tetragonal SrTiO3 (space group I4/mcm), Mg on Ti's site next to a vacancy of O, charge +1, spin 1/2, on the O site with 4 Sr and 2 Ti at a mean 2.49 Å, about C1 symmetry, nucleus: O with 2 Ti at 1.87 to 2.07 Å and 3 Sr at 2.60 to 3.04 Å, 2.69 Å from the atom with the most spin by DD-PBE0 on HSE06 geometries (remark: this charge is never the stable one; some of the distortion may be the host's own) -> ¹⁷O Fermi contact term -1.06 MHz, axial component of the ¹⁷O hyperfine tensor, (A∥ − A_iso)/2 -3.25 MHz, oxygen-17 quadrupole coupling constant (QCC) -1.24 MHz, atomic spin population (Voronoi partitioning) 0.016 electrons
hydroxylated m-HfO2(-111) with 2.3 terminal and 2.3 bridging OH groups per nm², band of the skeletal bend at C bonded to two C and N (mixed with the bend of CH bonded to two C; the highest in wavenumber of 3 such; one mode per cell) at the reacting site after the step OH* + aniline → NHPh* + H2O, computational cell 1.3 nm² in area by r²SCAN+rVV10 (remark: not checked against measurements; the product may have lower forms) -> IR intensity per cell with the field normal to the surface 28 km/mol
aqueous cleavage of the Si-O bond of Si(NH2)(OH)2-OSiH3 (a cluster model of silicon oxynitride) by HO2⁻ (keeping its O-O bond), associative pathway, 3 additional explicit waters, etchant concentration 1 mol/L by LC-ωPBE-D3(BJ)/SMD//B3LYP-D4 (remark: this method missed its lab check; the change with temperature is unreliable) -> lg(k/s⁻¹) per bond from Eyring theory at 80 °C and c(etchant) = 1 mol/L 4.5
PtAl2 (space group Fm-3m), fluorite-type structure, in biaxial tension in (100), equal strains in the plane, free along its normal by PBEsol (remark: past the first instability in r2SCAN) -> mean in-plane Cauchy stress at a biaxial strain of 12% 18.0 GPa, mean in-plane Cauchy stress at a biaxial strain of 14% 19.7 GPa, mean in-plane Cauchy stress at a biaxial strain of 16% 21.1 GPa, mean in-plane Cauchy stress at a biaxial strain of 18% 22.3 GPa, mean in-plane Cauchy stress at a biaxial strain of 20% 23.1 GPa, mean in-plane Cauchy stress at a biaxial strain of 22% 23.5 GPa
bixbyite indium(III) oxide (space group No. 206), complex formed by an oxygen self-interstitial and tungsten replacing indium (O_{i}–W_{In}), charge +3, C1 symmetry, local vibrational mode: the only one found about its light atoms, mainly a stretch of O-O by PBEsol at r²SCAN's lattice (remark: its lab check passed, but had no case like this) -> harmonic vibrational frequency 911 cm-1
zinc-blende SiGe, zinc replacing silicon (Zn_{Si}), ordered alloy, total magnetic moment 2 μB for q = 0 and 1 μB for q = -1 by DD-r²SCAN (remark: the spin is unsure; depends on the cell's size) -> transition level ε(0/−) measured from the VBM 0.18 eV, transition level ε(0/−) measured down from the CBM 0.92 eV
aniline adsorbed on a free monolayer of MoSe2, adsorbed without dissociation, 0.66/nm² by r²SCAN+rVV10 (remark: not checked against measurements) -> binding energy to the surface (negative if bound) -0.63 eV
oxygen interstitial defect in a-In-Ga-O, In/Ga = 1/5, where, in charge state 0, a peroxide bond joins an O with 2.00 and 2.09 Å bonds to Ga and an O with 1.87 and 1.99 Å bonds to Ga, E_F at the conduction band bottom, referenced to half the energy of O2 by HISS (remark: a learned potential made the glass; not checked against measurements, and a related check on crystals missed; one site in one model; includes a lasting rearrangement of the glass) -> formation energy of the defect in the 0 charge state 1.12 eV
C2H4(a) → 2 CH2(a) over the Co/Si-terminated CoSi2(110) facet by RPBE//rev-vdW-DF2 (remark: not checked against measurements) -> reaction energy E_rxn, non-interacting separate adsorbates -0.05 eV
amorphous Si3N4 surface bearing 4.3 F nm⁻² and 4.3 NH nm⁻², surface N atom (bonded to H and 2 Si, and to Al of the adsorbate; 0.8 Å below the adsorbate-free surface's top heavy atom) beside intact adsorbed AlMe3, θ = 0.86 nm⁻² by HSE06 ΔSCF on r²SCAN+rVV10 geometries (remark: its lab check passed, but had no case like this; one small patch, and a learned potential made the glass; the surface is metastable, as it has a lower form) -> E_B(N 1s) (adsorbate-free surface E_vac = 0, calibrated to one experimental line) 403.54 eV, N 1s chemical shift referenced to the substrate's own N 1s line 0.63 eV
amorphous ZrO2/amorphous SiO2 heterostructure, O atom (bonded to 2 Si at 1.65 to 1.66 Å and 1 Zr at 2.37 Å; 3.6 Å from the defect's centre; 0.7 Å into the amorphous SiO2 from the interface) at interstitial H (charge +1; 0.9 Å into the amorphous ZrO2 from the interface) in a stack by r²SCAN ΔSCF on HSE06 geometries (remark: atoms' shifts narrowly missed their lab check; one small model of the interface; includes a wider rearrangement of the stack) -> ΔE_B(O 1s) relative to the same atom in the defect-free system 0.06 eV
pristine TiC(100) surface, etch step SF6(g) → 2 F (each on 1 Ti) + SF4 (on 1 Ti), where the SF4 is held only through its F, with no bond from its S to the surface (SF6 breaking its S-F bond), periodic surface cell, 1.21 nm² in area by RPBE//r²SCAN+rVV10 (remark: not checked against measurements) -> binding energy of the reactant on the surface before reaction (negative if bound) 0.20 eV, energy change from the separated reactants to the product -2.25 eV